Calculated properties

LDA run on M'-type yttrium tantalate (remark: doubtful: it includes the strain energy of another functional's geometry) finished: energy difference ΔE with respect to the P-4m2 phase = -190.7 meV/atom